* monoclinic ZrO2 (space group P21/c), N on O's site, on the O site with 3 Zr neighbours at a mean 2.09 Å, net spin 1 μB at charge 0 and 0 μB at charge -1, in a metastable form at charge -1: HISS (remark: one charge is never the lowest (negative U); this method missed its lab check) (0/−1) defect level above the top of the valence band 2.75 eV, (0/−1) defect level below the bottom of the conduction band 3.39 eV
* In-Ga-O in the amorphous phase (In:Ga at. ratio 1:2), O atom (bonded to 3 Ga; 3.34 Å from the defect) at an O vacancy (charge +2; the missing O was bonded to 3 Ga; nearest metals Ga at 1.9 Å, Ga at 2.2 Å, Ga at 2.6 Å, In at 2.8 Å and Ga at 3.1 Å): r2SCAN meta-GGA (remark: such values missed their lab check; a learned potential made the glass; includes a lasting rearrangement of the glass) ¹⁷O quadrupolar coupling constant C_Q 5.30 MHz, quadrupolar asymmetry 0.12
* amorphous In-Ga-Zn oxide (In:Ga:Zn = 1:1:2), In atom (with a share of the trapped electrons; neighbours O at 2.14, 2.20, 2.31 and 2.34 Å; nearest metal Zn at 2.75 Å; 1.69 Å from the defect) at an O vacancy with one H 4.3 Å away (charge -1; as H on metal; the missing O was bonded to 2 In and 2 Zn; the metals nearest to the vacant site are In at 1.7 Å, Zn at 1.9 Å, Zn at 2.0 Å, Zn at 2.6 Å and Zn at 3.3 Å): r2SCAN ΔSCF (remark: not checked against measurements; a learned potential made the glass; it may ionize in a larger cell; metals trap two of the electrons, and in HSE06 such forms are almost never as stable as charge +1; includes a lasting rearrangement of the glass; without the cell's charged background, about 0.2 eV higher per unit of positive charge) indium 3d core-level binding energy minus its mean value in the film without defects -0.21 eV
* P63mc AlN containing 1.3×10²¹ cm⁻³ of S_N substitutional defects (2.78% of N sites), q = 0 dopants in a periodic supercell, undoped-host r2SCAN lattice parameters, site symmetry Cs, scalar-relativistic: TASK on r2SCAN geometries (remark: not checked against measurements) M_rms·V_cell for dopant scattering of electrons (q = 0.63 Å⁻¹, states 0.80 eV from Ec) 38 eV Å³